Calculated properties

compound & symmetry & system & method & result \\
\hline
CaPdIn4 & Cmcm & - & r2SCAN meta-GGA & bulk modulus B0 61 GPa \\
tetragonal Ta4NiAl(001) surface & P4/nbm & spin-paired calculation & r2SCAN meta-GGA & surface formation energy 2.62 J/m^2 \\
tetragonal RbSnTe2 & I4/mcm & - & r2SCAN meta-GGA & formation energy from the elements -0.67 eV atom⁻¹ \\
monoclinic CuAlTeS & Cc & - & HSE06+D3 & computed energy gap 2.48 eV \\
TaOs3 & Pm-3m & (211) surface & r2SCAN meta-GGA & work function Φ 4.67 eV \\
Mg3ZrCu8 & P3m1 & (0001) surface & r2SCAN meta-GGA & surface formation energy 1.40 J/m^2 \\
orthorhombic Pd4Te(150) surface & Fdd2 & - & r2SCAN meta-GGA & surface formation energy 1.09 J/m^2 \\
triclinic Ni8Co3Sn(PO4)8 & P1 & - & r2SCAN+U & bulk modulus B0 99 GPa \\